Computed values

Q: What does PBE0-D3(BJ) give for the gas-phase reaction Cr(CO)5(PH3) → Cr(CO)5 + PH3?
A: The Cr-P distance to the leaving ligand in the reactant is 2.313 Å, the total Wiberg-Mayer bond order to the leaving ligand is 0.47, the relaxed force constant of the bond that breaks is 141 N/m, the Bader charge on the leaving ligand in the reactant is 0.12 e and the electronic dissociation energy to unrelaxed fragments is 171 kJ/mol.

Q: What does PBE0-D3(BJ) give for the gas-phase reaction Cr(CO)5(PF3) → Cr(CO)5 + PF3?
A: The Cr-P distance to the leaving ligand in the reactant is 2.204 Å, the total Wiberg-Mayer bond order to the leaving ligand is 0.62, the relaxed force constant of the bond that breaks is 190 N/m, the Bader charge on the leaving ligand in the reactant is -0.05 e and the electronic dissociation energy to unrelaxed fragments is 187 kJ/mol.